Formula	Symmetry	Functional	Cell volume per atom [Å³ per atom]
calcium actinium ruthenium oxide (Ca2AcRuO6)	P2_1, monoclinic	DFT (r2SCAN)	14